{"compound": "Pd2CuIn", "space_group": "I4/mmm", "system": "(100) surface, 8.1 Å film", "method": "HSE", "remark": "doubtful: it includes the strain energy of another functional's geometry", "surface energy [J m⁻²]": 1.32}